r2SCAN run on TaTi3C4 in Pm-3m finished: room-temperature resistivity = 14 uOhm cm
PBEsol run on titanium zirconium nitride (TiZr2N3) in P63/mmc finished: room-temperature resistivity = 29 uOhm cm
PBEsol run on BaRhGeSi2 in I4mm finished: room-temperature resistivity = 30 uOhm cm
PBEsol run on Mg3ScAg4 in P4/mmm finished: room-temperature resistivity = 11 uOhm cm
r2SCAN run on intermetallic CuAl5 in Pmmm, keeping the AgAl5 lattice finished: room-temperature resistivity = 6 uOhm cm
r2SCAN run on BaGe2Si2 in P-3m1 finished: room-temperature resistivity = 25 uOhm cm
PBEsol run on PtRh3 in P4/mmm finished: room-temperature resistivity = 6 uOhm cm
PBEsol run on ordered Ba0.5Sr0.5PdP in P-3m1 finished: room-temperature resistivity = 36 uOhm cm